Computed values

## C24H26N4O4 [P-1]
r2SCAN+SOC results
spin splitting ΔE_VB: 0.00 meV
VB spin-splitting coefficient α: 0.00 eV Å
conduction-band spin splitting: 0.00 meV
spin-splitting parameter α of the conduction band: 0.00 eV Å

## BaC2O4 [P-1]
r2SCAN+SOC results
spin splitting ΔE_VB: 0.00 meV
VB spin-splitting coefficient α: 0.00 eV Å
conduction-band spin splitting: 0.00 meV
spin-splitting parameter α of the conduction band: 0.00 eV Å

## CuMg30NbO32 [P4/mmm]
r2SCAN+SOC results
spin splitting ΔE_VB: 0.00 meV
VB spin-splitting coefficient α: 0.00 eV Å
conduction-band spin splitting: 0.00 meV
spin-splitting parameter α of the conduction band: 0.00 eV Å

## magnesium metaborate [Pbcn]
r2SCAN+SOC results
spin splitting ΔE_VB: 0.00 meV
VB spin-splitting coefficient α: 0.00 eV Å
conduction-band spin splitting: 0.00 meV
spin-splitting parameter α of the conduction band: 0.00 eV Å